Q: What does r²SCAN+rVV10 give for FLiO3S [C2/m, #12]?
A: The calculated monolayer E_g,dir − E_g is 0.00 eV, the depth of the highest occupied state below the vacuum level in an isolated layer is 8.44 eV, the vacuum level offset ΔE_vac between the two sides of an isolated layer is 0.00 eV, the calculated band gap shift of the free-standing single layer relative to the bulk is 0.23 eV and the 2D magnetization M_2D of a freestanding layer is 0 μB per nm².

Q: What does hybrid DFT (HSE06) give for ZnBe(CO3)2 [I-42d]?
A: The calculated band-gap energy is 5.22 eV.